Simulation summary

When 8H-SiC (+2% biaxial strain in the (0001) plane) is calculated with GGA-PBE, the calculated band gap is 1.67 eV. Experimentally, unstrained SiC (8H, P63mc) has a band gap of 2.86 eV (indirect, exciton gap).
We ran GGA-PBE on Sn<sub>2</sub>CsAsBr<sub>2</sub> (P-6m2, no. 187) and found that its ΔH$_{f}$ is -0.74 eV per atom.